We ran r2SCAN meta-GGA on the (0001) surface of RhNi3 in P63/mmc (6.1 Å film) and found that its work function is 5.0 eV.
When a (100) film of Co2Pd2Ni5 (about 10 Å thick (on the ordered crystal's own axes), with Pt for the outermost Co) is calculated with r2SCAN meta-GGA, the work function is 5.1 eV.
When the (10-10) surface of Y6PdBi2 in P-62m (21.7 Å film) is calculated with HSE12s, the work function is 2.9 eV.
We ran vdW-DF-C09 on a (001)-oriented surface of tetragonal YNbSi (yttrium niobium silicide) in I4/mmm (15.5 Å thick) and found that its work function is 2.0 eV.
We ran r²SCAN+SOC on the orthorhombic Ag-Al compound Ag₄Al₃ (100) surface in Immm (4.6 Å thick) and found that its work function is 4.4 eV.
When the tetragonal Mn-Pd-Ga compound MnPd₂Ga (100) surface in I4/mmm (5.9 Å thick) is calculated with GGA-PBEsol, the work function is 4.4 eV.
When a nanosheet of monoclinic NbW₃S₈ (niobium tungsten sulfide) in Pm (1-layer slab) is calculated with v2-sregTM, the work function is 5.9 eV.
When a (110) thin film of Nb-Cu compound NbCu₂ (around 10 Å thick, {100} surface in the parent cubic setting, substitutional Ag on the outermost Cu sites) is calculated with GGA-PBEsol, the work function is 4.7 eV.
We ran HSE06 hybrid DFT on Al substituting for Ge in a sheet of SnGeTe3 (1 in 6) and found that its work function is 5.0 eV.
We ran r²SCAN+SOC on the rhombohedral Rh-Pt-Al compound RhPt₂Al₄ (101̄1) surface in R3̄m (10.8 Å thick) and found that its work function is 4.0 eV.
When the (10-10) surface of SrLa2Cu6 in P6/mmm (19.1 Å film) is calculated with HSE06 hybrid DFT, the work function is 3.2 eV.
We ran r2SCAN meta-GGA on a (112̄0) thin film of Mn-Cu-Ga compound MnCuGa (~8 Å thick) and found that its work function is 4.7 eV.
When the trigonal Pd-Au-In compound PdAuIn₂ (101̄0) surface in P3̄m1 (10.9 Å thick) is calculated with r2SCAN meta-GGA, the work function is 4.0 eV.
We ran SOGGA on the orthorhombic Sc₅Sb₄Se (001) surface in Immm (10.1 Å thick) and found that its work function is 4.0 eV.
We ran HSEsol on a (001)-oriented surface of orthorhombic YZn₂Ge₂ (yttrium zinc germanide) in Cmcm (7.9 Å thick) and found that its work function is 4.1 eV.
When a (110) thin film of Pt-Pd-Zn compound Pt₄Pd₅Zn₄ (thickness: approx. 14 Å, indexing: ordered cell, substitution: Ni for outermost Pt) is calculated with HSE06 hybrid DFT (remark: doubtful), the work function is 4.5 eV.
When the tetragonal Sc₅SiTe₄ (100) surface in I4/m (4.5 Å thick) is calculated with GGA-PBEsol, the work function is 3.6 eV.
We ran HISS+SOC on a (112̄0) thin film of Mg-Ir-Zn compound MgIr₂Zn₆ (~7 Å thick ({10-10} of the parent hexagonal lattice)) and found that its work function is 4.1 eV.
We ran HSE06 hybrid DFT on a (100)-oriented surface of tetragonal Ta₂AlO₆ (tantalum aluminum oxide) in P4₂/mnm (4.6 Å thick) (remark: doubtful) and found that its work function is 3.9 eV.
We ran v2-sregTM on a (010)-oriented surface of orthorhombic NbPtGe (niobium platinum germanide) in Pnma (5.9 Å thick) and found that its work function is 4.5 eV.
We ran r2SCAN meta-GGA on a (110)-oriented surface of monoclinic TiNb₂C₂ (titanium niobium carbide) in C2/c (17.8 Å thick) and found that its work function is 3.6 eV.
We ran HSE06 hybrid DFT on a (101)-oriented surface of tetragonal La₂Sb (lanthanum antimonide) in P4/nmm (8.2 Å thick) and found that its work function is 2.3 eV.
When a sheet of TiV2Se6 is calculated with GGA-PBEsol, the work function is 5.2 eV.
We ran r²SCAN-L on the monoclinic Mg-Ag-Zn-Ga compound MgAg₃ZnGa (100) surface in P2₁/m (22.2 Å thick) and found that its work function is 4.1 eV.